When a top Al atom (originally bonded to 3 F and 3 O) carrying 2 CO on fluorinated α-Al2O3(0001), with 10.2 F per nm² (in a rebuilt form of the surface, 1.37 nm² cell) is calculated with r2SCAN+rVV10 (remark: a state may be metastable; the surface has many rebuilt forms, and lower ones may exist), the Δz of the Al atom (positive outward) is 0.03 Å.